Calculated properties

Within DFT-PBEsol, Ni substituting for Cu at the Σ5 (210)[001] symmetric tilt grain boundary in fcc Cu (one Ni atom per 0.14 nm² of boundary, pulled along its normal at 0 K with the lateral lattice held, 30-site bicrystal 3.6 Å across at its narrowest with boundaries 12 Å apart) (remark: not checked against measurements; the boundary hardly binds this guest, so it's unlikely to reach this coverage; too small to tell from the scatter between runs) is found to have a change in the ideal tensile strength from the clean boundary's of -3.1 %.
Be on Ga's site next to a vacancy of As in zinc-blende GaAs (F-43m) (charge +1, spin 1/2, about Cs symmetry, nucleus: As with 4 Ga at 2.45 to 2.46 Å, 6.19 Å from the atom with the most spin) was studied in hybrid DFT (HSE06) (remark: this charge is never the stable one; the isotropic part lacks core polarization; in a test radical the isotropic part was over 25% off the all-electron value), where its isotropic ⁷⁵As hyperfine coupling a equals 29.6 MHz and its axial ⁷⁵As hyperfine coupling b (A∥ = a + 2b) equals 4.34 MHz.
Within PBE0-D3(BJ)//ωB97X-D3(BJ), the gas-phase protolysis WHCp2Cl + HCl → WCp2Cl2 + H2 (remark: the same calculation in ωB97M-V missed its lab check on activation energies) is found to have an activation enthalpy at 298 K (from separated reactants, singlet path) of 139.4 kJ/mol.
The reaction O-H* + AlMe2Cl → O-AlMeCl* + CH4 (first ligand exchange) on OH-covered a-HfO2 with 6.7 OH sites per nm² (1.19 nm² cell) was studied in transition-state theory on HSE06-D3(BJ)//r²SCAN+rVV10 (remark: r2SCAN+rVV10 missed its lab check on barriers; one patch of a glass that a learned potential made; other bonds change too), where its log10 of the rate constant of crossing the barrier in s⁻¹ (from the adsorbed state, 100 °C) equals 4.1, its log10 of the rate constant of crossing the barrier in s⁻¹ (from the adsorbed state, 200 °C) equals 5.9, its log10 of the rate constant of crossing the barrier in s⁻¹ (from the adsorbed state, 300 °C) equals 7.1 and its log10 of the rate constant of crossing the barrier in s⁻¹ (from the adsorbed state, 400 °C) equals 7.9.
Within DFT-PBEsol, diffusion of Re along the (10-12)[1-210] symmetric tilt GB in hcp Ru (remark: the same calculation in r2SCAN missed its lab check) is found to have a segregation energy from its most stable site in bulk Ru (negative if bound) of -0.05 eV.
monoclinic (P21/c) HfO2 with Mg on 6.25% of the cation sites and Mo on 6.25% of the cation sites (stress-free, one quasi-random Hf28Mg2Mo2O64 cell) was studied in r²SCAN+rVV10, where its density equals 9.588 g/cm³ and its effective polar phonon frequency equals 334 cm-1.
the reaction Al(C2H5)3* → Al(C2H5)2* + C2H5* on Al/Sc-terminated Al3Sc(111) precovered with 3.4 N(CH3)2 per nm² (1.16 nm² cell) was studied in optB88-vdW//rev-vdW-DF2 (remark: the same calculation in rev-vdW-DF2 missed its lab check on clean surfaces' barriers; the layer rearranges into a higher form than its reference, and a lower one may exist), where its activation barrier from the adsorbed reactant equals 0.87 eV.
Within r²SCAN+rVV10, the band of the Hf-O stretch of OH bonded to Hf (mixed with the Zr-O stretch of O bonded to Hf and Zr; one mode per cell) at the reacting site after the step Hf-O-H* + ZrCl4 → Hf-O-ZrCl3* + HCl (earlier: HfCl4 binds at O-H and loses Cl as HCl, then H2O replaces the grafted group's Cl with OH, releasing HCl (three times)) on α-cristobalite SiO2(101) with 4.9 single silanols per nm² (1.6 nm² cell) (remark: the product may have lower forms; less sure, as it couples to atoms that were held) is found to have a share of the named motion in the band of 58 %.
an added Rh atom in a-La2O3 (charge +1, mean over cells) was studied in DFT (r2SCAN) (remark: a learned potential made the glass), where its Bader charge of Rh (at the transition state of migration) equals 0.43 e, its net spin moment (at the transition state of migration) equals 0.0 μB, its distance from Rh to its nearest atom (at the transition state of migration) equals 2.00 Å and its strain energy of the glass (at the transition state of migration) equals 1.07 eV.
Within ωB97M-V//ωB97X-D3(BJ), the gas-phase protolysis GaF3 + CH3OH → Ga(CH3O)F2 + HF is found to have a Gibbs energy of reaction at 100 °C and 1 bar of 20.5 kJ/mol, a Gibbs energy of reaction at 200 °C and 1 bar of 21.4 kJ/mol, a Gibbs energy of reaction at 300 °C and 1 bar of 22.3 kJ/mol and a Gibbs energy of reaction at 400 °C and 1 bar of 23.2 kJ/mol.
The O-Hf pair (O_i–Hf_Al) in corundum (aluminium oxide) (charge 0, spin 1/2, about C1 symmetry, nucleus: Hf with 7 O at 2.00 to 2.21 Å, part of the defect, 3.8 Å from the atom with the most spin) was studied in r²SCAN on HSE06 geometries (remark: this charge is never the stable one; the isotropic part lacks core polarization), where its isotropic ¹⁷⁷Hf hyperfine coupling a equals 20.9 MHz and its axial ¹⁷⁷Hf hyperfine coupling b (A∥ = a + 2b) equals 3.82 MHz.
Within r²SCAN-D4//ωB97X-D3(BJ), the gas-phase oxidative addition Rh(MeCp) + CH3OH → RhH(CH3O)(MeCp) (remark: the same calculation in ωB97M-V missed its lab check on transition metals' reaction enthalpies) is found to have a reaction enthalpy at 298 K of -169.1 kJ/mol.